GAM predicts that Ra2YMoO6 in No. 225 has a density of states within about 0.2 eV of the Fermi level of 0.457 states/eV per atom, a shear modulus (Hill average) of 72.10 GPa, a Young's modulus (Hill average) of 181.8 GPa, an elastic constant C11 of 228.0 GPa, an elastic constant C12 of 75.95 GPa and an elastic constant C44 of 69.61 GPa.
LDA gives SrMg5P4 in No. 164 a formation energy of -0.84 eV/atom.
CAM-B3LYP+SOC predicts that Ga2NAs in No. 115 has a volume of 16.3 Å³/atom.
PBEsol+DMFT gives W5Fe in No. 123 a largest lasting moment of a d shell in the paramagnet of 1.781 μB and a largest instantaneous moment of a d shell of 2.267 μB.